Simulation summary

Crystal & Space group & Case & Functional & Remark & Result \\
\hline
tetragonal SrTiO₃ & I4/mcm & W_Ti defect, charge +1, spin 1/2, about C1 symmetry, nucleus: O with 1 Ti at 1.95 Å, 1 W at 1.97 Å and 2 Sr at 2.74 to 2.76 Å, 1.97 Å from the atom with the most spin & HSE06 & some of the distortion may be the host's own & isotropic ¹⁷O hyperfine constant A_iso 4.55 MHz; anisotropic part b of the ¹⁷O hyperfine interaction (A∥ = a_iso + 2b) -1.44 MHz; ¹⁷O C_Q -1.65 MHz; electric field gradient asymmetry parameter 0.26; Voronoi atomic spin population ρ 0.025 electrons; PAW-sphere s spin population of the atom -0.001 electrons \\
NbAl₃ & I4/mmm & iridium diffusion via vacancies, replacing aluminum, with an aluminum-site vacancy as its partner & optB86b-vdW on r2SCAN geometries & not checked against measurements & vacancy–solute binding energy, positive for attraction -0.21 eV \\